Task: estimate the DFT-r2SCAN result for B on Al's site next to Ca on Al's site in wurtzite AlN in P63mc (charge -1, Cs symmetry, local vibrational mode: the highest of 3, mainly a stretch of N-B).
Answer: isotope shift of the harmonic wavenumber (¹⁰B in place of ¹¹B at the defect's B) 33.0 cm-1 and isotope shift of the harmonic wavenumber (¹⁵N in place of ¹⁴N at an N 1.45 Å from the defect's B) -12.4 cm-1

Q: What does DFT-r2SCAN give for the C_O-Si_Hf complex in ordered Hf0.5Zr0.5O2 in Pc, monoclinic (polar orthorhombic phase, Hf and Zr in alternate (001) planes, charge -2, at a 4-fold site of O, C1 symmetry, local vibrational mode: the 2nd highest of 3) (remark: its lab check passed, but had no case like this; the structure may be metastable in r2SCAN)?
A: The isotope shift of the harmonic wavenumber (³⁰Si in place of ²⁸Si at the defect's Si) is -4.9 cm-1.

Q: What does DFT-r2SCAN give for the C_O-La_Hf complex in monoclinic hafnium dioxide (charge +3, at a 3-fold site of O, C1 symmetry, local vibrational mode: the 2nd highest of 3, mainly a stretch of O-C) (remark: its lab check passed, but had no case like this)?
A: The isotope shift of the harmonic wavenumber (¹³C in place of ¹²C at the defect's C) is -31.0 cm-1 and the isotope shift of the harmonic wavenumber (¹⁸O in place of ¹⁶O at an O 1.32 Å from the defect's C) is -18.6 cm-1.

Q: What does DFT-r2SCAN give for the Al_Y-Zr_Y complex in bixbyite yttrium(III) oxide (charge +1, C1 symmetry, local vibrational mode: the 2nd highest of 2 found about its light atoms, mostly of atoms other than the defect's Al) (remark: its lab check passed, but had no case like this; the structure may be metastable in r2SCAN)?
A: The isotope shift of the harmonic wavenumber (¹⁸O in place of ¹⁶O at an O 1.82 Å from the defect's Al) is -17.6 cm-1.